First-principles data

With r2SCAN+U, scaled to measurement, we obtain for Cd3Sc2Ge3O12 (space group Ia-3d) an energy of Mn²⁺'s emission from r2SCAN+U of 2.21 eV.

Calculations on a (010) slab of Bi$_4$RhNi (space group P2$_1$/c) (non-spin-polarized) with r2SCAN+rVV10 yield a surface energy of 0.57 J/m².

With r2SCAN+rVV10, we obtain for ScVTe2 (space group P-3m1) a density of 6.07 g/cm³, an energy above competing phases of 80 meV/atom, a cohesive energy of 4.52 eV/atom and a states at Fermi level of 0.60 per eV per atom.

Calculations on MgLa$_2$GeO$_6$ (space group R$\bar{3}$) with r2SCAN+U yield a volume of 11.7 Å³ per atom.